Calculations on the gas-phase dissociation PH2F → PHF + H with ωB97M-V//ωB97X-D3(BJ) (remark: not checked against measurements) yield a bond dissociation energy at 0 K of 3.32 eV. Calculations on Sc-doped monoclinic ZrO2 (P21/c) with Sc on 12.5% of cation sites and charge-compensating vacancies on 3.12% of O sites (stress-free, one quasi-random Zr28Sc4O62 cell) with HSE06 (remark: not checked against measurements) yield a mean optical permittivity of 4.40. Calculations on the reaction NH3* + F* → NH2* + HF* on Al/Co-terminated CoAl(110) with optB88-vdW//rev-vdW-DF2 (remark: the same calculation in rev-vdW-DF2 missed its lab check; a lower minimum lies just before the saddle) yield an activation barrier from the separately adsorbed reactants of 1.13 eV. With LAK on r²SCAN geometries, we obtain for a Ga atom (bonded to 5 O; 3.21 Å from the defect) at an O vacancy holding two H (charge +2; as one H on metal and a hydroxyl; the missing O was bonded to 1 In, 1 Ga and 2 Zn; nearest metals Ga at 1.8 Å, In at 2.1 Å, Zn at 2.4 Å, Zn at 2.5 Å and In at 3.5 Å) in a-InGaZnO4 (cooling rate 270 K/ps) (remark: such values missed their lab check; a learned potential made the glass) a quadrupole coupling C_Q of ⁷¹Ga of 21.7 MHz.